Computed values

GGA-PBEsol gives trigonal ordered KSe0.75S0.25 (P3m1, No. 156) a hole mass (harmonic mean over directions) of 0.835 m_e, a shear modulus (Hill average) of 9.41 GPa, a Young's modulus (Hill average) of 23.70 GPa, a highest zone-centre vibration of the computed cell of 353.4 cm⁻¹, an energy of mixing from KS and KSe in the P63/mmc structure of 5.350 meV/atom and a Poisson's ratio (Hill average) of 0.259.

EV93 gives orthorhombic ordered BeCdS0.5Te1.5 (Pmm2, No. 25) a hole mass (harmonic mean over directions) of 0.351 m_e.

r²SCAN predicts that tetragonal CsTaAs2 (I-42d, No. 122) (remark: doubtful: the gap is so narrow that the bands may be inverted) has a hole mass (harmonic mean over directions) of 0.190 m_e.

HSE gives tetragonal Mg4Bi2O (I4/mmm, No. 139) (remark: doubtful: the gap is so narrow that the bands may be inverted) a hole mass (harmonic mean over directions) of 0.258 m_e.

GGA-PBEsol gives tetragonal ordered AlAs0.25Sb0.75 (I-42m, No. 121) a hole mass (harmonic mean over directions) of 0.185 m_e, a shear modulus (Hill average) of 31.10 GPa, a Young's modulus (Hill average) of 79.08 GPa, an elastic constant C11 of 86.40 GPa, an elastic constant C12 of 43.27 GPa and an elastic constant C13 of 43.43 GPa.

GGA-PBEsol predicts that monoclinic Na2Li2PtO4 (C2/m, No. 12) (remark: doubtful) has a hole mass (harmonic mean over directions) of 2.305 m_e.

r²SCAN+D3(BJ) predicts that KLi2SbSe2S2 (Fmm2) has a hole mass (harmonic mean over directions) of 1.346 m_e, a highest zone-centre vibration of the computed cell of 381.7 cm⁻¹ and an energy of mixing from KLi2SbSe4 and KLi2SbS4 in the I-42m structure of 5.270 meV/atom.

MS1 gives monoclinic ordered Sr0.5Ca0.5Al2O4 (Pm, No. 6) (remark: doubtful) a hole mass (harmonic mean over directions) of 1.051 m_e.

rev-vdW-DF2 predicts that AsSCl (P3m1) has a hole mass (harmonic mean over directions) of 0.950 m_e, a shear modulus (Hill average) of 17.51 GPa, a Young's modulus (Hill average) of 44.18 GPa, an elastic constant C11 of 89.51 GPa and an elastic constant C12 of 29.41 GPa.

HLE17 gives monoclinic K2ScSbS4 (P2/m, No. 10) (remark: doubtful) a hole mass (harmonic mean over directions) of 0.782 m_e.

mBJ predicts that tetragonal TiSi4C5 (I-4m2, No. 119) (remark: doubtful) has a hole mass (harmonic mean over directions) of 0.666 m_e.

r²SCAN predicts that orthorhombic Cs2HgClBr3 (Immm, No. 71) has a hole mass (harmonic mean over directions) of 0.679 m_e.

SOGGA gives rhombohedral NbSe2H (R3m, No. 160) a hole mass (harmonic mean over directions) of 1.261 m_e.

r²SCAN predicts that Ba3Lu2S6 (I4/mmm) has a hole mass (harmonic mean over directions) of 0.703 m_e.

r²SCAN+D3(BJ) predicts that hexagonal KBrF2 (P6_3/mmc, No. 194) has a hole mass (harmonic mean over directions) of 2.173 m_e.

mTASK gives Ba2AgCuTe2F2 (P-4m2) a hole mass (harmonic mean over directions) of 0.713 m_e.

r²SCAN+D3(BJ) gives trigonal Mg2SeCl2 (P-3m1, No. 164) (remark: doubtful) a hole mass (harmonic mean over directions) of 0.524 m_e.

rMGGAC gives tetragonal HfSn2SiO8 (I-4m2, No. 119) a hole mass (harmonic mean over directions) of 3.206 m_e.

r²SCAN gives monoclinic Fr2Li3Br5 (C2/m, No. 12) a hole mass (harmonic mean over directions) of 1.330 m_e and a highest zone-centre vibration of the computed cell of 342.3 cm⁻¹.

r²SCAN predicts that tetragonal ordered In0.25Ga0.5Al0.25Sb (P-42m, No. 111) has a hole mass (harmonic mean over directions) of 0.090 m_e.

r²SCAN+D3(BJ) predicts that tetragonal ordered Mg0.25Hg0.25Zn0.5S (I-42m, No. 121) has a hole mass (harmonic mean over directions) of 0.465 m_e.

GLLB-SC gives monoclinic Zn6Te5Se (Cm, No. 8) a hole mass (harmonic mean over directions) of 0.242 m_e.

EV93 predicts that In2AlGaTe6 (P1) has a hole mass (harmonic mean over directions) of 0.305 m_e.

GGA-PBEsol gives monoclinic ordered Mg0.5Zn0.5SiAs2 (Pc, No. 7) a hole mass (harmonic mean over directions) of 0.227 m_e, a shear modulus (Hill average) of 33.16 GPa, a Young's modulus (Hill average) of 85.56 GPa, a highest zone-centre vibration of the computed cell of 400.2 cm⁻¹, an energy of mixing from MgSiAs2 and ZnSiAs2 in the Pna21 structure of 9.603 meV/atom and a Poisson's ratio (Hill average) of 0.290.